Simulation summary

Crystal & Symmetry & Method & Result \\
\hline
cubic AlGaZn & F-43m, #216 & DFT (LDA) & computed band gap 0.00 eV \\
rhombohedral Y₂B & R-3m, #166 & DFT-HSE06 & volume 27.5 Å³/atom \\